Calculated properties

## 4-atom Co cluster on hydroxylated monoclinic HfO2(-111), with 2.3 terminal OH and 2.3 bridging OH per nm², unreacted with the surface
GGA-PBEsol results
remark: the same calculation in r2SCAN+rVV10 missed its lab check
energy of the non-flat (heaped or upright) geometry referenced to the flat-lying geometry: -0.70 eV